Calculated properties

Within DD-PBE0 on HSE06 geometries, the Vac$_{\mathrm{C}}$-Vac$_{\mathrm{Si}}$ complex in 4H-SiC (4H polytype, charge +1, spin 3/2, on the hexagonal site of C and the hexagonal site of Si, about C3v symmetry, nucleus: Si with 4 C at 1.84 to 1.90 Å, 1.84 Å from the atom with the most spin, mean of 6 alike) (remark: a state with opposed spins is lower; not HSE06's ground state) is found to have a Voronoi spin population of the atom of 0.013 electrons. The P$_{\mathrm{Si}}$-Vac$_{\mathrm{N}}$ complex in β-Si$_3$N$_4$ (charge +1, spin 1/2, on the N site with 3 Si at a mean 1.74 Å, about C1 symmetry, nucleus: Si with 4 N at 1.72 to 1.75 Å, 2.91 Å from the atom with the most spin) was studied in r2SCAN on HSE06 geometries (remark: this charge is never the stable one), where its Voronoi spin population of the atom equals 0.011 electrons. Within DD-PBE0 on HSE06 geometries, Zn on Si's site next to interstitial H in diamond cubic Si (Fd-3m) (charge 0, spin 1/2, about C1 symmetry, nucleus: Si with 3 Si at 2.32 to 2.36 Å and 1 Zn at 2.37 Å, 4.0 Å from the atom with the most spin) (remark: probably depends on the cell's size) is found to have a Voronoi spin population of the atom of 0.106 electrons. Within DD-PBE0 on HSE06 geometries, Cr$_{\mathrm{Si}}$ in alpha-quartz SiO$_2$ (P3$_2$21) (charge -2, spin 2, about C2 symmetry, nucleus: Si with 4 O at 1.55 to 1.65 Å, 3.12 Å from the atom with the most spin, mean of 2 alike) is found to have a Voronoi spin population of the atom of 0.004 electrons. The F$_{\mathrm{O}}$-F$_{\mathrm{i}}$ complex in monoclinic HfO$_2$ (P2$_1$/c) (charge +1, spin 1/2, on the O site with 3 Hf at a mean 2.08 Å, about C1 symmetry, nucleus: Hf with 6 O at 2.04 to 2.22 Å and 2 F at 2.22 to 2.43 Å, 2.21 Å from the atom with the most spin) was studied in r2SCAN on HSE06 geometries (remark: a lower, rearranged state exists), where its Voronoi spin population of the atom equals -0.003 electrons.